First-principles data

compound; space group; case; theory; remark; Fermi level above EV at which the stable charge state changes between +1 and 0, for a hydrostatic volume change of -1.5% [eV]; Fermi level above EV at which the stable charge state changes between +1 and 0, for a hydrostatic volume change of +1.5% [eV]; defect level E(+1/0) − Ev, (001) biaxial strain of -2% [eV]; defect level E(+1/0) − Ev, (001) biaxial strain of +2% [eV]; Fermi level above EV at which the stable charge state changes between +1 and 0, for the lowest-energy defect orientation at -1% strain under uniaxial stress along [100] [eV]; Fermi level above EV at which the stable charge state changes between +1 and 0, for the lowest-energy defect orientation at +1% strain under uniaxial stress along [100] [eV]
quartz (SiO2); No. 154; P(Si)–B(Si) pair, lowest-energy structure taken separately for each charge; HSE06; "the supercell may bias an open shell's anisotropy; its two charges lie on unlike sites or axes; not checked against measurements"; 0.715; 0.623; 0.793; 0.481; 0.704; 0.628